First-principles data

| Formula | Symmetry | Theory | Remark | top zone-centre optical mode [1/cm] |
|---|---|---|---|---|
| monoclinic Bi2CuPtO6 | P21/c | r²SCAN | without LO-TO splitting | 626 |
| orthorhombic BaTb2S4 | Pnma | r2SCAN+rVV10 | without LO-TO splitting | 330 |
| monoclinic Cu2Fe2Ge4O13 | P21/m | r2SCAN+U | without LO-TO splitting | 1010 |
| monoclinic Ga4SnO8 | C2/m | r²SCAN | without LO-TO splitting | 777 |
| ZnCo3F8 | C222 | r2SCAN+U | without LO-TO splitting | 481 |
| YNiSi3 | Cmmm | r²SCAN | without LO-TO splitting | 483 |
| elpasolite Rb2KGaF6 | Fm-3m | r²SCAN | has imaginary modes; without LO-TO splitting | 549 |
| orthorhombic CaGaP | Pnma | r²SCAN | has imaginary modes; without LO-TO splitting | 341 |